Computed values

monoclinic ScPdBaSe<sub>3</sub> (P2<sub>1</sub>/m); r²SCAN+rVV10; Ba 5d partial density of states at the Fermi level per eV per Ba atom 0.093; Pd 4d partial density of states at the Fermi level per eV per Pd atom 1.08; Sc 3d partial density of states at the Fermi level per eV per Sc atom 0.14; Se 4p partial density of states at the Fermi level per eV per Se atom 0.40
monoclinic In<sub>2</sub>Bi<sub>5</sub>O<sub>12</sub> (C2/m); r2SCAN meta-GGA; Bi 6s partial density of states at the Fermi level per eV per Bi atom 0.16; Bi 6p partial density of states at the Fermi level per eV per Bi atom 0.028; In 5s partial density of states at the Fermi level per eV per In atom 0.00; In 5p partial density of states at the Fermi level per eV per In atom 0.005; O 2p partial density of states at the Fermi level per eV per O atom 0.26
orthorhombic InFe<sub>2</sub>Th<sub>2</sub> (Cmmm); r2SCAN meta-GGA; Th 6d partial density of states at the Fermi level per eV per Th atom 0.72; Th 5f partial density of states at the Fermi level per eV per Th atom 0.22; Fe 3d partial density of states at the Fermi level per eV per Fe atom 0.62; In 5s partial density of states at the Fermi level per eV per In atom 0.036; In 5p partial density of states at the Fermi level per eV per In atom 0.55
tetragonal AgNi<sub>4</sub>La<sub>2</sub>As<sub>3</sub> (P-4m2); r2SCAN meta-GGA; La 5d partial density of states at the Fermi level per eV per La atom 0.44; La 4f partial density of states at the Fermi level per eV per La atom 0.079; Ni 3d partial density of states at the Fermi level per eV per Ni atom 0.59; Ag 4d partial density of states at the Fermi level per eV per Ag atom 0.052; As 4s partial density of states at the Fermi level per eV per As atom 0.018; As 4p partial density of states at the Fermi level per eV per As atom 0.29
monoclinic Rh<sub>2</sub>NiLi<sub>2</sub>O<sub>6</sub> (C2/m); r²SCAN+U; Ni 3d partial density of states at the Fermi level per eV per Ni atom 0.22; Rh 4d partial density of states at the Fermi level per eV per Rh atom 0.78; O 2p partial density of states at the Fermi level per eV per O atom 0.22
monoclinic Pd<sub>2</sub>Y<sub>6</sub>C (P2<sub>1</sub>/c); r2SCAN meta-GGA; Y 4d partial density of states at the Fermi level per eV per Y atom 1.16; Pd 4d partial density of states at the Fermi level per eV per Pd atom 0.15; C 2p partial density of states at the Fermi level per eV per C atom 0.16
orthorhombic Fe<sub>3</sub>CrB<sub>2</sub> (Fmm2); r2SCAN meta-GGA; Cr 3d partial density of states at the Fermi level per eV per Cr atom 1.06; Fe 3d partial density of states at the Fermi level per eV per Fe atom 0.67; B 2p partial density of states at the Fermi level per eV per B atom 0.076
trigonal Hf<sub>6</sub>CN (P-31c); r2SCAN meta-GGA; Hf 5d partial density of states at the Fermi level per eV per Hf atom 0.77; C 2p partial density of states at the Fermi level per eV per C atom 0.20; N 2p partial density of states at the Fermi level per eV per N atom 0.11